{"formula": "L10 NiFe", "sg": "P4/mmm", "case": "Sn substituting for Ni, 25% Sn", "xc": "LDA", "remark": "doubtful: the run may have ended in a false, metastable or unconverged electronic or spin state", "density of states within about 0.4 eV of the Fermi level [states/eV per atom]": 2.202, "net spin moment of the cell [μB]": 0.000, "largest spin moment on one atom [μB]": 0.000}
{"formula": "orthorhombic Pd2Mg5Sr", "sg": "Immm", "xc": "mBEEF", "remark": "doubtful: it includes the strain energy of another functional's geometry", "energy of formation [eV per atom]": -0.50}
{"formula": "triclinic Mo3TiSe7Te", "sg": "P1", "case": "neutral O interstitial defect (O_i), supercell of 24 atoms", "xc": "r2SCAN+rVV10", "largest shift of a host atom [Å]": 0.603}
{"formula": "tetragonal BiPd6Ta", "sg": "P4/mmm", "case": "neutral missing Pd atom (v_Pd) (next to 8 Pd and 4 Ta), vs. pure elements, 32 atoms/cell", "xc": "PET-MAD-S 1.6 (machine-learned potential)", "defect formation energy [eV]": 2.05}